{"compound": "an adlayer of cymene on Ru(10-11)", "system": "1.59 nm² cell, cymene: p-cymene", "method": "rev-vdW-DF2", "remark": "a forced packing, past saturation", "work function Φ at 2.5 nm⁻² [eV]": 3.33, "layer-averaged Bader charge of the adsorbates at a surface density of 2.5 nm⁻² [e]": -0.74}
{"compound": "layer of N adatoms on the (111) surface of Ir", "system": "lateral cell area: 1.03 nm²", "method": "rev-vdW-DF2", "work function Φ at 13.6 nm⁻² [eV]": 7.23, "layer-averaged Bader charge of the adsorbates at a surface density of 13.6 nm⁻² [e]": -0.60, "work function Φ at 15.5 nm⁻² [eV]": 7.52, "layer-averaged Bader charge of the adsorbates at a surface density of 15.5 nm⁻² [e]": -0.58}
{"compound": "OH adsorbed on Al-terminated γ-TiAl(110)", "system": "lateral cell area: 1.37 nm²", "method": "rev-vdW-DF2", "work function Φ at 11.0 nm⁻² [eV]": 3.31, "layer-averaged Bader charge of the adsorbates at a surface density of 11.0 nm⁻² [e]": -0.88, "work function Φ at 13.1 nm⁻² [eV]": 3.55, "layer-averaged Bader charge of the adsorbates at a surface density of 13.1 nm⁻² [e]": -0.85}
{"compound": "adsorbed C2H5 on the Al/Co-terminated (110) surface of CoAl", "system": "lateral cell area: 0.91 nm²", "method": "rev-vdW-DF2", "remark": "a forced packing, past saturation", "work function Φ at 9.9 nm⁻² [eV]": 3.97, "layer-averaged Bader charge of the adsorbates at a surface density of 9.9 nm⁻² [e]": -0.59, "work function Φ at 11.0 nm⁻² [eV]": 3.95, "layer-averaged Bader charge of the adsorbates at a surface density of 11.0 nm⁻² [e]": -0.59}
{"compound": "Mo(110), with half a layer of O in threefold hollows (2×1)", "system": "1.12 nm² cell", "method": "rev-vdW-DF2//r2SCAN+rVV10", "WF [eV]": 5.33}
{"compound": "W on Nb(100) in pseudomorphic registry", "system": "1 ML", "method": "r2SCAN+rVV10", "WF [eV]": 3.98, "nearest-neighbour distance between first-layer atoms and substrate Nb atoms [Å]": 2.66, "Bader charge per atom in the first layer [e]": -0.56, "magnitude of the Hirshfeld spin population N↑ − N↓ per atom in the top layer [μ_B]": 0.68, "surface-layer d-band centre with respect to the Fermi level [eV]": 0.32}
{"compound": "V on Pt(110) in pseudomorphic registry", "system": "θ = 2 ML", "method": "r2SCAN+rVV10", "remark": "the slab's magnetism may be an artefact", "WF [eV]": 3.76, "nearest-neighbour distance between first-layer atoms and substrate Pt atoms [Å]": 2.62, "Bader charge per atom in the first layer [e]": 0.72, "magnitude of the Hirshfeld spin population N↑ − N↓ per atom in the top layer [μ_B]": 2.41, "surface-layer d-band centre with respect to the Fermi level [eV]": 0.89}
{"compound": "Cu", "space_group": "Fm-3m", "system": "free-standing 1.86 nm thick (111) film, 9 atomic layers, with 9 H atoms/nm² adsorbed in an ordered layer on the top face", "method": "RPBE on rescaled r2SCAN geometries", "remark": "this method missed its lab check on elements' work functions", "mean work function φ (upper and lower surfaces) [eV]": 4.62}
{"compound": "Os", "space_group": "P63/mmc", "system": "free-standing 1.19 nm thick (10-10) film, 10 atomic layers, both faces Os-terminated and cut 0.79 Å above the next layer", "method": "RPBE on rescaled r2SCAN geometries", "remark": "this method missed its lab check on elements' work functions", "work function Φ [eV]": 4.93}
{"compound": "pseudomorphic Rh on Ti(0001)", "system": "1 monolayer", "method": "r2SCAN+rVV10", "remark": "the slab's magnetism may be an artefact", "WF [eV]": 4.47, "nearest-neighbour distance between first-layer atoms and substrate Ti atoms [Å]": 2.49, "magnitude of the Hirshfeld spin population N↑ − N↓ per atom in the top layer [μ_B]": 0.00, "surface-layer d-band centre with respect to the Fermi level [eV]": -1.71}
{"compound": "bare tungsten(110)", "system": "inhibitor layer of dichlorodimethylsilane (bound by SiMe2Cl2 → SiC2H6* + 2 Cl*), in-plane cell area 1.48 nm², areal density of 0.7 molecules/nm²", "method": "r2SCAN+rVV10", "remark": "its electronic state is in doubt", "electron work function [eV]": 4.43}
{"compound": "rhodium", "space_group": "Fm-3m, No. 225", "system": "free-standing [111] NW (diameter 1.06 nm), 42 atoms in one repeat length", "method": "RPBE on rescaled r2SCAN geometries", "remark": "this method missed its lab check on elements' work functions", "work function Φ [eV]": 4.43}
{"compound": "C/NiSi(010) (atomic adlayer, Ni/Si-terminated surface, b < a < c)", "system": "lateral cell area: 1.16 nm²", "method": "rev-vdW-DF2", "work function Φ at 6.9 nm⁻² [eV]": 5.15, "layer-averaged Bader charge of the adsorbates at a surface density of 6.9 nm⁻² [e]": -1.87}
{"compound": "single Rh atom on a freestanding 1L graphene sheet with no defects", "system": "adsorption site, 72-atom periodic sheet", "method": "r2SCAN+rVV10", "φ on the metal-atom side [eV]": 3.91}
{"compound": "O-covered Al(100) at a coverage of 12.6 O atoms/nm², starting from the clean surface", "system": "A = 1.27 nm² per surface cell", "method": "RPBE//r2SCAN+rVV10", "remark": "a rebuilt layer, which a real surface needn't reach; r2SCAN+rVV10 missed its lab check on level shifts", "WF [eV]": 3.73, "Δφ vs. the unmodified surface [eV]": -0.51}
{"compound": "adlayer of ScCp on Al/Sc-terminated Al3Sc(111)", "system": "lateral cell area: 1.16 nm²", "method": "rev-vdW-DF2", "work function Φ at 3.4 nm⁻² [eV]": 3.42, "layer-averaged Bader charge of the adsorbates at a surface density of 3.4 nm⁻² [e]": 0.61, "work function Φ at 4.3 nm⁻² [eV]": 3.10, "layer-averaged Bader charge of the adsorbates at a surface density of 4.3 nm⁻² [e]": 0.42, "work function Φ at 5.2 nm⁻² [eV]": 3.31, "layer-averaged Bader charge of the adsorbates at a surface density of 5.2 nm⁻² [e]": 0.52}